SCAN+rVV10 predicts that copper substituting for magnesium (CuMg) (site 2 of 3) in magnesium zinc oxide Mg₅Zn₃O₈ (R-3m) (20% Cu) has a net spin moment of the cell of 1 μB and a largest spin moment on one atom of 0.664 μB. HSEsol gives a slab cut parallel to the (0001) plane of Nb-Co compound NbCo₃ (about 14 Å thick, with Cu for the outermost Co) a density of states within about 0.2 eV of the Fermi level of 0.286 states/eV per atom, a spin polarisation near the Fermi level of -17.47 % and a largest spin moment on one atom of 1.204 μB. MS1 predicts that neutral antisite gallium on the aluminum sublattice (GaAl) in Ca-Ga-Al compound CaGa₃Al (I4mm) (25-atom cell, from the pure elements) (remark: doubtful: it includes the strain energy of another functional's geometry) has a formation energy of -0.29 eV. HSE06 predicts that an Ir₂LaGeSi(100) slab (I4mm) (16.5 Å film) has a density of states within about 0.2 eV of the Fermi level of 0.341 states/eV per atom. PBEsol predicts that Au substituting for Ti in TiPd2 (I4/mmm) (11.1% Au) has a density of states within about 0.4 eV of the Fermi level of 0.598 states/eV per atom. rev-vdW-DF2 predicts that a (100)-oriented surface of Sr-Sc-Hf-Pt compound SrScHfPt₂ (I-4m2) (6.8 Å film) (remark: doubtful: it includes the strain energy of another functional's geometry) has a surface energy of 1.45 J/m2. HSE06 predicts that the (110) surface of MnRh5In4 (P4/mmm) (8.9 Å film) (remark: doubtful: it includes the strain energy of another functional's geometry) has a surface energy of 1.49 J/m2. PBEsol gives the (001) surface of Ni4S (P-421c) (5.0 Å film) a density of states within about 0.2 eV of the Fermi level of 1.424 states/eV per atom. PBEsol predicts that a neutral calcium interstitial (Caᵢ) in Ca-Pt-Cu compound CaPt₃Cu₂ (P6/mmm) (36-atom cell, from the pure elements) (remark: doubtful) has a formation energy of -0.18 eV. r2SCAN+D3(BJ)-ATM predicts that MgCd3Ta2Pd18 (I4mm) (remark: doubtful: it includes the strain energy of another functional's geometry) has a formation energy of -0.43 eV/atom. r2SCAN+SOC predicts that the La-Al-Sn compound La₉AlSn₂ (P4/mmm) has a density of states within about 0.4 eV of the Fermi level of 1.153 states/eV per atom. HSE06 predicts that a neutral Sc vacancy in Ba3Sc2NbO9 (P-3m1) (30-atom cell) has a density of states within about 0.4 eV of the Fermi level of 0.585 states/eV per atom.